Within r2SCAN+rVV10, ZnTbNaSe₃ (Cmcm) is found to have a cell volume per atom of 24.6 Å³ per atom.
Hf₄InN₃ (P6₃/mmc) was studied in r2SCAN meta-GGA, where its density equals 12.81 g/cm^3, its decomposition energy (negative if stable) equals 6 meV/atom, its E_coh per atom equals 6.86 eV atom⁻¹ and its electronic density of states at the Fermi level N(EF) equals 0.22 per eV per atom.
a (001)-oriented CdCu₂GeSe₃S surface (Cm) was studied in HSE06, as a correction to r2SCAN, where its EA (HSE06) equals 4.30 eV and its HSE06 ionization potential of the most stable surface equals 5.38 eV.
PtCo₄ (I4/m) was studied in r2SCAN meta-GGA, where its G equals 85 GPa and its E-modulus equals 223 GPa.
Within r2SCAN with spin-orbit coupling, Be₂TeSe (I4̄2d) is found to have an overall uniaxial spin fraction at the valence band maximum in r²SCAN of 50 %, a r²SCAN spin-splitting energy ΔE at the CBM of 0.000 meV, a r²SCAN linear spin-splitting constant α_CBM of 0.00 eV Å, a proportion of Rashba-type spin texture at the CB edge calculated with r²SCAN of 0.00 % and a valley splitting at the valence band maximum (r2SCAN) of 0.000 meV.
Within r2SCAN meta-GGA, columbite Nb₂CaO₆ is found to have a calculated Eg^dir of 4.32 eV.
BaSr7Ta16O48 (Cm) was studied in r2SCANh, where its calculated band gap in the presence of spin-orbit coupling equals 4.64 eV, its density equals 7.70 g/cm^3 and its decomposition energy (negative if stable) equals 4 meV/atom.
Within HSE06 hybrid DFT, Er₆CsCI₁₂ (R3̄) (remark: 4f levels left out) is found to have a calculated band-gap energy of 0.97 eV.
BaTe2 (I4/mcm) was studied in r2SCAN+rVV10, where its bulk modulus B equals 33 GPa.
Within r2SCAN meta-GGA, CrTiAs (P6̄2m) is found to have a largest atomic magnetic moment of 2.55 μB, a net magnetization of 0.55 T, a spin polarization ratio at the Fermi energy (absolute value) of 51 % and a FM stabilisation energy against the most favourable competing order of 90 meV per magnetic atom.
BiScTe3 (P21/m) was studied in r2SCAN+rVV10, where its cell volume per atom equals 33.1 Å³ per atom.
TiAg₂O₃ (C2/c) was studied in r2SCAN meta-GGA, where its calculated Eg^dir equals 1.72 eV.
Ti2TaPt5 (P4/mmm) was studied in r2SCAN meta-GGA, where its calculated band-gap energy equals 0.00 eV.
SnNi₁₅Fe₄ (P4/mmm) was studied in r2SCAN meta-GGA, where its cell volume per atom equals 11.2 Å³ per atom.
Within r2SCAN meta-GGA, a (001)-oriented Al₂GaFe₃ surface (P4/mmm) (remark: on (001), next to Al and Fe) is found to have a r2SCAN energy of N₂ fragments coadsorbed on neighboring sites of 0.13 eV.
a (120)-oriented VNa₃O₄ surface (Pmn2₁) was studied in r2SCAN meta-GGA, where its surface energy σ equals 0.44 J m-2.
Sc6As2S (C2/m) was studied in r2SCAN+rVV10, where its net magnetization equals 0.00 μB per atom.
Within r2SCAN meta-GGA, the (101) surface of SrIr4In2Ge4 (I-42m) is found to have a surface energy σ of 1.52 J m-2.
cadmium thiogallate (Ga₂CdS₄) was studied in r2SCAN meta-GGA, where its heat of formation equals -0.85 eV atom⁻¹.
The (121) surface of ScAg4 (I4/m) was studied in r2SCAN meta-GGA, where its work function φ equals 4.21 eV.
Within r2SCAN+rVV10, Ta₂CaO₆ (Pm3̄) is found to have a density of 7.08 g/cm^3, a decomposition energy (negative if stable) of 95 meV/atom and an E_coh per atom of 7.24 eV atom⁻¹.
Within the study of a defect (r2SCAN, against HSE06's band edges), Cuᵢ in B1 ZnO is found to have an energy of formation of the defect with the Fermi energy at the gap centre, in the growth limit that favours it of 2.96 eV and a midgap interstitial formation energy E_form relative to the elemental phase of 2.96 eV.
Zr₂ScSb (P4₂/mmc) was studied in r2SCAN+rVV10 (remark: the magnetic order is undecided), where its net magnetization equals 0.01 μB per atom.
Within r2SCAN meta-GGA, a (110)-oriented AlZr₂Si₂ surface (Immm) is found to have a surface energy σ of 1.52 J m-2.